{"formula": "Au1 Bi1 Br1 Sb1", "sg": "P3m1", "case": "under 2 GPa pressure", "xc": "r²SCAN+rVV10", "theoretical band gap [eV]": 0.00}